{"formula": "polar orthorhombic hafnium dioxide", "sg": "Pca2₁, no. 29", "case": "Si-on-Hf substitution adjacent to a N-on-O substitution, charge +1, at a 3-fold site of O, C1 symmetry, local vibrational mode: the 2nd highest of 3, mainly a stretch of O-Si", "xc": "r2SCAN", "fractional contribution to the kinetic energy of the mode from one oxygen atom located 1.66 Å from the defect silicon": 0.56, "proportion of the vibrational mode's kinetic energy localised on the silicon of the defect": 0.23, "fractional contribution to the kinetic energy of the mode from one oxygen atom located 1.71 Å from the defect silicon": 0.08, "fractional contribution to the kinetic energy of the mode from one oxygen atom located 1.67 Å from the defect silicon": 0.04}
{"formula": "reaction HF + SiH₃(OH) → SiH₂F(OH) + H₂ in aqueous solution", "case": "undissociated solutes at 1 mol L⁻¹ in pure water, no explicit solvent molecules", "xc": "r2SCAN-D4/SMD//B3LYP-D4", "remark": "checked against only a few measurements; the continuum hydrates HF too weakly", "reaction free energy at 25 °C [kJ/mol]": -124.3}
{"formula": "cubic indium sesquioxide", "case": "Ti-on-In substitution adjacent to a C-on-O substitution, charge +1, C1 symmetry, local vibrational mode: the 2nd highest of 2", "xc": "PBEsol at r2SCAN's lattice", "remark": "its lab check passed, but had no case like this", "ν_harm [cm⁻¹]": 684}
{"formula": "bond scission of adsorbed RuO(C₆H₆) that gives Ru(C₆H₆)* and O* on ruthenium (10-11)", "xc": "harmonic transition-state theory on r2SCAN+rVV10//rev-vdW-DF2", "remark": "the same calculation in rev-vdW-DF2 missed its lab check on barriers; an adsorbate's ring lies on the surface, and has nearly left its metal; close to its periodic image, so may depend on the cell's size", "300 °C reverse rate constant per site at unit coverages, log10(k/s⁻¹)": 6.9}
{"formula": "diamond cubic Si", "sg": "Fd-3m", "case": "Bi on Si's site next to interstitial Si, net spin 0 μB at charge +1 and 1 μB at charge 0, in a metastable form at charge 0", "xc": "HSE06", "remark": "such values missed their lab check", "lattice relaxation energy in charge state +1, starting from the relaxed structure of charge state 0 [eV]": 0.07, "Huang–Rhys factor S for relaxation in charge state +1 from the geometry of charge state 0": 3.6, "ħΩ (charge +1, +1/0 configuration coordinate) [meV]": 19, "lattice relaxation energy in charge state 0, starting from the relaxed structure of charge state +1 [eV]": 0.06, "Huang–Rhys factor S for relaxation in charge state 0 from the geometry of charge state +1": 3.4, "ħΩ (charge 0, +1/0 configuration coordinate) [meV]": 19}
{"formula": "In substituting for Hf near the a-HfO₂/a-InGaZnO₄ interface", "case": "7-coordinated site (all O) in amorphous HfO₂, 2.1 Å away from interface 1", "xc": "HISS", "remark": "one site in one model; involves a charge at which the stack's own anions bond to each other; the same calculation in HSE06 missed its lab check", "ε(+1/-1) − E_VBM, a-InGaZnO₄ [eV]": 2.15}
{"formula": "bare (100) face of MgO", "case": "O atom (bonded to C; accepting an H bond from O) of intact adsorbed hexafluoroacetylacetone (enol), adsorption density 0.71 nm⁻²", "xc": "HSE06 ΔSCF on r2SCAN+rVV10 geometries", "remark": "its lab check passed, but had no case like this; at best metastable, as a reacted form is lower; a bond of the surface opens", "BE(O 1s) relative to E_vac of the surface prior to adsorption (single-line experimental calibration) [eV]": 535.56, "O 1s chemical shift referenced to the substrate's own O 1s line [eV]": 1.87}
{"formula": "alpha-gallium(III) nitride", "case": "In-on-Ga substitution adjacent to a Fe-on-Ga substitution, charge 0, spin 5/2, about Cs symmetry, nucleus: Ga with 4 N at 1.94 to 1.96 Å, 3.19 Å from the atom with the most spin, mean of 2 alike", "xc": "r2SCAN on HSE06 geometries", "Voronoi atomic spin population ρ [electrons]": 0.011}